Calculated properties

Cs2InCrI6 in Fm-3m by HSE06 (remark: not the ground state) => calculated band gap 1.09 eV
Cu2HgPbS2Te2 in Fmm2 by SG4 => calculated band gap 0.00 eV